According to r2SCAN+rVV10, SiMe3(NMe2) adsorbed on bare diamond(100), with symmetric dimers (2×1) (associative (non-dissociative) adsorption at 0.99 nm⁻²) (remark: a lower magnetic state wasn't used; at best metastable, as a reacted form is lower in r2SCAN+rVV10) has a d_min(H_ads···C_surf), nonbonded of 2.72 Å.